Calculated properties

* tetragonal Ru₂LuSi₂ [No. 139]: DFT-r2SCAN Re(ε) at 633 nm 5.9, imaginary part of the dielectric function at 633 nm 15
* hexagonal Nb₄SiC₂S [No. 187]: DFT-r2SCAN Re(ε) at 633 nm -5.0, imaginary part of the dielectric function at 633 nm 19
* tetragonal Mg₁₂La [No. 139]: DFT-r2SCAN Re(ε) at 633 nm -24, imaginary part of the dielectric function at 633 nm 18
* Hf2IrIn [P4/mmm]: DFT-r2SCAN Re(ε) at 633 nm 6.0, imaginary part of the dielectric function at 633 nm 19
* Y2NiCu2 [C2/m]: DFT-r2SCAN Re(ε) at 633 nm -7.1, imaginary part of the dielectric function at 633 nm 18
* hexagonal PdLa₂Si₃ [No. 191]: DFT-r2SCAN Re(ε) at 633 nm 4.9, imaginary part of the dielectric function at 633 nm 19
* tetragonal Zn₂NbTi [No. 123]: DFT-r2SCAN Re(ε) at 633 nm 3.7, imaginary part of the dielectric function at 633 nm 18
* cubic Ir₂TiY [No. 225]: DFT-r2SCAN Re(ε) at 633 nm -4.9, imaginary part of the dielectric function at 633 nm 14
* Mg2TiCo5B2 [P4/mbm]: DFT-r2SCAN Re(ε) at 633 nm 6.3, imaginary part of the dielectric function at 633 nm 22
* AgGa2S4 [P-42m]: DFT-r2SCAN Re(ε) at 633 nm 3.1, imaginary part of the dielectric function at 633 nm 1.8
* tetragonal Sn₃Rh₄Sr₂Ge [No. 115]: DFT-r2SCAN Re(ε) at 633 nm -5.5, imaginary part of the dielectric function at 633 nm 11
* Hf2NiGa3 [Cm]: DFT-r2SCAN Re(ε) at 633 nm 4.7, imaginary part of the dielectric function at 633 nm 17
* tetragonal PdCoAs [No. 129]: DFT-r2SCAN Re(ε) at 633 nm 3.0, imaginary part of the dielectric function at 633 nm 18
* TiPt8Cu2 [C2/m]: DFT-r2SCAN Re(ε) at 633 nm -12, imaginary part of the dielectric function at 633 nm 37
* cubic GaZnAcCa [No. 216]: DFT-r2SCAN Re(ε) at 633 nm -3.4, imaginary part of the dielectric function at 633 nm 27
* tetragonal Ru₂NdGe₂ [No. 139]: DFT-r2SCAN Re(ε) at 633 nm 4.5, imaginary part of the dielectric function at 633 nm 17
* cubic NiTi₃ [No. 223]: DFT-r2SCAN Re(ε) at 633 nm -10, imaginary part of the dielectric function at 633 nm 29
* monoclinic Co₂Zr₈C [No. 12]: DFT-r2SCAN Re(ε) at 633 nm -0.93, imaginary part of the dielectric function at 633 nm 21
* tetragonal Zn₂Rh₂CaB [No. 123]: DFT-r2SCAN Re(ε) at 633 nm -0.29, imaginary part of the dielectric function at 633 nm 14
* Ta3Nb2W [Imma]: DFT-r2SCAN Re(ε) at 633 nm -2.1, imaginary part of the dielectric function at 633 nm 14
* hexagonal AlSc₂N [No. 194]: DFT-r2SCAN Re(ε) at 633 nm 3.6, imaginary part of the dielectric function at 633 nm 11
* hexagonal AlPdCa [No. 189]: DFT-r2SCAN Re(ε) at 633 nm -9.3, imaginary part of the dielectric function at 633 nm 10
* Y3MgRh4 [R-3m]: DFT-r2SCAN Re(ε) at 633 nm -6.2, imaginary part of the dielectric function at 633 nm 12
* orthorhombic PtIr₂Mo [No. 40]: DFT-r2SCAN Re(ε) at 633 nm 13, imaginary part of the dielectric function at 633 nm 40
* hexagonal Cu₂La₂GeSi [No. 187]: DFT-r2SCAN Re(ε) at 633 nm 2.8, imaginary part of the dielectric function at 633 nm 14
* monoclinic PaAcBa₂N₄ [No. 10]: DFT-r2SCAN Re(ε) at 633 nm 7.4, imaginary part of the dielectric function at 633 nm 2.5
* trigonal Pt₂LaCaP₂ [No. 164]: DFT-r2SCAN Re(ε) at 633 nm -0.02, imaginary part of the dielectric function at 633 nm 7.0
* rhombohedral Sc₈CTe₃S₃ [No. 166]: DFT-r2SCAN Re(ε) at 633 nm 1.8, imaginary part of the dielectric function at 633 nm 8.2
* tetragonal MgY₂La₃ [No. 123]: DFT-r2SCAN Re(ε) at 633 nm -5.9, imaginary part of the dielectric function at 633 nm 19
* monoclinic Al₄Ga₂La₃ [No. 12]: DFT-r2SCAN Re(ε) at 633 nm 4.3, imaginary part of the dielectric function at 633 nm 16
* Y5TeSe5 [C2/m]: r²SCAN+rVV10 Re(ε) at 633 nm 0.72, imaginary part of the dielectric function at 633 nm 1.6
* monoclinic Bi₅In₅Ca₂ [No. 12]: r²SCAN+rVV10 Re(ε) at 633 nm -6.9, imaginary part of the dielectric function at 633 nm 27